DFT results

Within r2SCAN meta-GGA, a (010)-oriented surface of NiBi3 intermetallic (space group Pnma, no. 62) (t_film = 6.1 Å) is found to have an E_surf of 0.42 J m-2.

A (100) thin film of calcium aluminum selenide CaAl2Se4 (thickness t ≈ 7 Å (ordered-cell indices), S substitution at the outermost Se sites) was studied in DFT (PBEsol), where its ionization potential equals 6.36 eV.

Within DFT (PBEsol), a neutral Co vacancy in Sr2CoZnO2Se2 (space group Cm) (32-atom cell) (remark: doubtful) is found to have a total spin magnetic moment of the cell of 3 μB.

N substituting for C (next to 5 Ti and 1 V) in Ti2VC3 (space group I4/mmm) (16.7% N) was studied in PBEsol+DMFT, where its long-time d-shell moment in the paramagnet (maximum over sites) equals 0.241 μB and its maximum instantaneous local moment of a d shell equals 1.752 μB.

Mg3Ga2Al intermetallic (space group Ibam, no. 72) was studied in r2SCAN+SOC (remark: doubtful: it includes the strain energy of another functional's geometry), where its formation energy equals -0.11 eV atom⁻¹.

The (001) surface of Hf3TiIn (space group Cmcm) (4.4 Å film) was studied in r2SCAN+SOC (remark: doubtful: it includes the strain energy of another functional's geometry), where its E_surf equals 1.64 J m-2.

Within MS1, Hf4IrAu intermetallic (space group P4/mmm, no. 123) is found to have a density of states N(E) averaged over approximately E_F ± 0.2 eV of 0.514 states/eV per atom.

Fe2CoNi3 intermetallic (space group P-3m1, no. 164) was studied in EAM (force field), where its cell volume per atom equals 11.2 A^3/atom.